First-principles data

At the r²SCAN level, the Ca-Ni-Zn compound CaNi$_{2}$Zn$_{4}$ (space group I4/mmm) shows an electric field gradient (EFG) V$_{zz}$ at calcium nuclei of 0.31 ×10²¹ V/m², an EFG asymmetry parameter η at the Ca site of 0.00, a magnitude of the Ca quadrupole coupling constant of 0.304 MHz, a highest Ca NQR frequency of 0.065 MHz, an electric field gradient (EFG) V$_{zz}$ at nickel nuclei of -3.43 ×10²¹ V/m² and an EFG asymmetry parameter η at the Ni site of 0.00.
According to r²SCAN+rVV10, GaSnBr3 (space group R3c) has an electric field gradient (EFG) V$_{zz}$ at gallium nuclei of -1.11 ×10²¹ V/m², an EFG asymmetry parameter η at the Ga site of 0.00, a magnitude of the Ga quadrupole coupling constant of 4.57 MHz, a highest Ga NQR frequency of 2.28 MHz, an electric field gradient (EFG) V$_{zz}$ at tin nuclei of -9.27 ×10²¹ V/m² and an EFG asymmetry parameter η at the Sn site of 0.00.
According to r²SCAN+rVV10, the potassium iron selenide K$_{3}$FeSe$_{3}$ (space group P2$_{1}$/c) has an electric field gradient (EFG) V$_{zz}$ at iron nuclei of 3.05 ×10²¹ V/m² and an EFG asymmetry parameter η at the Fe site of 0.41.
According to r²SCAN+U, Ni$_{3}$Cr$_{2}$Sb(PO$_{4}$)$_{6}$ (space group R3) has an electric field gradient (EFG) V$_{zz}$ at antimony nuclei of 0.30 ×10²¹ V/m², an EFG asymmetry parameter η at the Sb site of 0.00, a magnitude of the Sb quadrupole coupling constant of 3.94 MHz and a highest Sb NQR frequency of 1.18 MHz.
According to r²SCAN+rVV10, the potassium calcium protactinium telluride K$_{3}$Ca$_{2}$PaTe$_{6}$ (space group C2/m) has an electric field gradient (EFG) V$_{zz}$ at calcium nuclei of 0.24 ×10²¹ V/m², an EFG asymmetry parameter η at the Ca site of 0.30, a magnitude of the Ca quadrupole coupling constant of 0.237 MHz, a highest Ca NQR frequency of 0.050 MHz, an electric field gradient (EFG) V$_{zz}$ at protactinium nuclei of 1.04 ×10²¹ V/m² and an EFG asymmetry parameter η at the Pa site of 0.28.
According to r²SCAN, Bi2P4O13 (space group C2/c) has an electric field gradient (EFG) V$_{zz}$ at bismuth nuclei of -22.5 ×10²¹ V/m², an EFG asymmetry parameter η at the Bi site of 0.41, a magnitude of the Bi quadrupole coupling constant of 229 MHz and a highest Bi NQR frequency of 37.7 MHz.
According to r²SCAN, the barium cobalt nitride Ba$_{2}$CoN$_{2}$ (space group I4/mmm) has an electric field gradient (EFG) V$_{zz}$ at barium nuclei of 12.1 ×10²¹ V/m², an EFG asymmetry parameter η at the Ba site of 0.04, a magnitude of the Ba quadrupole coupling constant of 69.3 MHz, a highest Ba NQR frequency of 34.6 MHz, an electric field gradient (EFG) V$_{zz}$ at cobalt nuclei of -25.9 ×10²¹ V/m² and an EFG asymmetry parameter η at the Co site of 0.01.
At the r²SCAN level, La5Ni2Ge5 (space group C2/m) shows an electric field gradient (EFG) V$_{zz}$ at nickel nuclei of 2.98 ×10²¹ V/m², an EFG asymmetry parameter η at the Ni site of 0.06, a magnitude of the Ni quadrupole coupling constant of 11.7 MHz and a highest Ni NQR frequency of 5.84 MHz.
According to r²SCAN, the Sc-Pd-Zn compound Sc$_{3}$Pd$_{3}$Zn$_{2}$ (space group P6$_{3}$/mcm) has an electric field gradient (EFG) V$_{zz}$ at scandium nuclei of 1.53 ×10²¹ V/m², an EFG asymmetry parameter η at the Sc site of 0.48, a magnitude of the Sc quadrupole coupling constant of 8.13 MHz, a highest Sc NQR frequency of 1.70 MHz, an electric field gradient (EFG) V$_{zz}$ at palladium nuclei of 6.93 ×10²¹ V/m² and an EFG asymmetry parameter η at the Pd site of 0.03.
At the r²SCAN level, the strontium magnesium oxide SrMgO$_{2}$ (space group Pnma) shows an electric field gradient (EFG) V$_{zz}$ at strontium nuclei of 1.54 ×10²¹ V/m², an EFG asymmetry parameter η at the Sr site of 0.46, a magnitude of the Sr quadrupole coupling constant of 11.4 MHz, a highest Sr NQR frequency of 1.86 MHz, an electric field gradient (EFG) V$_{zz}$ at magnesium nuclei of 1.43 ×10²¹ V/m² and an EFG asymmetry parameter η at the Mg site of 0.34.
According to r²SCAN, the Y-Ta-Ru compound YTa$_{2}$Ru$_{3}$ (space group P4/mmm) has an electric field gradient (EFG) V$_{zz}$ at yttrium nuclei of -8.85 ×10²¹ V/m², an EFG asymmetry parameter η at the Y site of 0.00, an electric field gradient (EFG) V$_{zz}$ at tantalum nuclei of 5.57 ×10²¹ V/m², an EFG asymmetry parameter η at the Ta site of 0.00, a magnitude of the Ta quadrupole coupling constant of 427 MHz and a highest Ta NQR frequency of 91.5 MHz.
According to r²SCAN+U, KUGeO$_{5}$ (space group C2/c) has an electric field gradient (EFG) V$_{zz}$ at potassium nuclei of 2.99 ×10²¹ V/m², an EFG asymmetry parameter η at the K site of 0.73, a magnitude of the K quadrupole coupling constant of 4.35 MHz, a highest K NQR frequency of 2.36 MHz, an electric field gradient (EFG) V$_{zz}$ at germanium nuclei of -1.54 ×10²¹ V/m² and an EFG asymmetry parameter η at the Ge site of 0.42.
At the r²SCAN+rVV10 level, Na2CrSbTe4 (space group P2/m) shows an electric field gradient (EFG) V$_{zz}$ at chromium nuclei of 0.56 ×10²¹ V/m², an EFG asymmetry parameter η at the Cr site of 0.25, a magnitude of the Cr quadrupole coupling constant of 2.02 MHz, a highest Cr NQR frequency of 1.02 MHz, an electric field gradient (EFG) V$_{zz}$ at antimony nuclei of 2.64 ×10²¹ V/m² and an EFG asymmetry parameter η at the Sb site of 0.17.
According to r²SCAN, La2AgZn4Ga3 (space group P-4m2) has an electric field gradient (EFG) V$_{zz}$ at lanthanum nuclei of 6.27 ×10²¹ V/m², an EFG asymmetry parameter η at the La site of 0.54, a magnitude of the La quadrupole coupling constant of 31.2 MHz, a highest La NQR frequency of 6.49 MHz, an electric field gradient (EFG) V$_{zz}$ at silver nuclei of -1.46 ×10²¹ V/m² and an EFG asymmetry parameter η at the Ag site of 0.00.
According to r²SCAN+rVV10, the Ca-Rh-In compound Ca$_{2}$RhIn (space group Cm) has an electric field gradient (EFG) V$_{zz}$ at rhodium nuclei of -7.60 ×10²¹ V/m², an EFG asymmetry parameter η at the Rh site of 0.03, an electric field gradient (EFG) V$_{zz}$ at indium nuclei of -15.1 ×10²¹ V/m², an EFG asymmetry parameter η at the In site of 0.90, a magnitude of the In quadrupole coupling constant of 281 MHz and a highest In NQR frequency of 43.6 MHz.
According to r²SCAN, the Hf-Cu-Al compound Hf$_{2}$Cu$_{2}$Al (space group P4/mbm) has an electric field gradient (EFG) V$_{zz}$ at hafnium nuclei of -20.8 ×10²¹ V/m², an EFG asymmetry parameter η at the Hf site of 0.59, a magnitude of the Hf quadrupole coupling constant of 1693 MHz, a highest Hf NQR frequency of 349 MHz, an electric field gradient (EFG) V$_{zz}$ at copper nuclei of 2.08 ×10²¹ V/m² and an EFG asymmetry parameter η at the Cu site of 0.34.